DFT results

formula & system & method & Voronoi spin population of the atom [electrons] \\
\hline
c-elemental silicon & (Cr_i + C_Si) complex, charge 0, spin 2, about Cs symmetry, nucleus: Si with 1 C at 1.94 Å, 3 Si at 2.33 to 2.48 Å and 1 Cr at 2.56 Å, 2.56 Å from the atom with the most spin, mean of 2 alike & PBEsol on HSE06 geometries & 0.052 \\